Simulation summary

Mo₃CP₂ in R32, rhombohedral, (10-10) facet, slab thickness = 6.2 Å by DFT-PBEsol → work function 4.43 eV
vacancy-ordered double perovskite Cs2PtBr6 in Fm-3m, V substituting for Pt, 1 in 4 by DFT-PBEsol → substitution energy -1.98 eV
In2SbAs in P-4m2 by rSCAN (remark: doubtful: it includes the strain energy of another functional's geometry) → energy of mixing from InSb and InAs in the F-43m structure 24.84 meV/atom
Ge₃Si in Pmn2₁, orthorhombic, indium substituting for silicon (In(Si)), site fraction 1/8 by DFT-PBE (remark: doubtful: it includes the strain energy of another functional's geometry) → substitution energy 0.70 eV
Al₂W₃TiC₂ in P3m1, trigonal, molybdenum substituting for tungsten (Mo(W)) (site 2 of 3), site fraction 1/12 by MACE-MPA-0 (machine-learned potential) → substitution energy -0.36 eV
CdPbSeTe in R3m, rhombohedral, (11-20) facet, slab thickness = 4.3 Å by DFT-PBE → electron affinity 3.50 eV
indium monoarsenide in P3m1, trigonal, oxygen substituting for arsenic (O(As)), site fraction 1/18 by DFT-PBEsol → lattice constant a 4.274 Å, lattice constant c 6.967 Å, mean distance from the doped site to its 4 nearest neighbours 2.321 Å, change in volume per atom -2.504 %
Cr₃Ag₂SeS₅Te in P3, trigonal by rev-vdW-DF2 (remark: doubtful: it includes the strain energy of another functional's geometry) → formation energy -0.49 eV per atom
MnLiAs in P4/nmm, tetragonal, (100) facet, slab thickness = 7.6 Å by DFT-PBEsol (remark: not the ground state) → mean distance to the nearest neighbour 2.396 Å, distance between the film's outermost nuclei 6.287 Å, shortest distance between two atoms 2.308 Å
Hf₂SrBaO₆ in Amm2, orthorhombic by MACE-MPA-0 (machine-learned potential) → bulk modulus 147 GPa
ZnHgCdSe₃ in Imm2, orthorhombic, bismuth substituting for mercury (Bi(Hg)), site fraction 1/5 by DFT-PBEsol → calculated widest gap near the Fermi level 0.623 eV, calculated gap between filled and empty levels 0.000 eV
pyrite iron disulphide in Pa-3, cubic, neutral vacant sulfur site (Va(S)), 24 atoms/cell by DFT (LDA) (remark: doubtful) → calculated widest gap near the Fermi level 0.220 eV
MoTiSi₄ in F222, orthorhombic by DFT-r2SCAN → calculated band gap 0.00 eV
GeBiSbTe₄ in R3m, rhombohedral, two-dimensional crystal, layer count 1 by DFT (LDA) (remark: doubtful) → ionization energy 4.83 eV
NbTa₃O₁₀ in Pm, monoclinic by DFT (LDA) → volume 16.6 Å³ per atom
AlSc₃N₄ in C2/m, monoclinic by DFT-PBE → volume 10.8 Å³ per atom
chromium monoboride, film, in (001) orientation,, ca. 9 Å thick by optB86b-vdW → density of states within about 0.2 eV of the Fermi level 0.773 states/eV per atom, spin polarisation near the Fermi level 11.73 %, largest spin moment on one atom 1.286 μB
PbGe in F-43m, cubic, (110) facet, slab thickness = 11.4 Å by DFT-PBE → surface energy 0.50 J/m²
MoW₆ in C2/m, monoclinic, (110) facet, slab thickness = 13.0 Å by r2SCAN+SOC → work function 4.61 eV
IrNi2Cu in Pmmm, (110) surface, 6.3 Å film by DFT-PBE → density of states within about 0.2 eV of the Fermi level 1.580 states/eV per atom
NbSSe in P6₃mc, hexagonal, two-dimensional crystal, layer count 1 by PBE+D3(BJ) → cleavage energy 0.54 J/m²
rucklidgeite (Bi₂PbTe₄) in R-3m, rhombohedral, two-dimensional crystal, layer count 1 by rVV10 → hole mass (harmonic mean over directions) 0.811 m_e
rocksalt rubidium fluoride, (001) facet, slab thickness = 17.2 Å by HSE06@PBE → electron affinity 0.65 eV
Ga3Se2S, sheet by DFT-r2SCAN → ionization energy 6.22 eV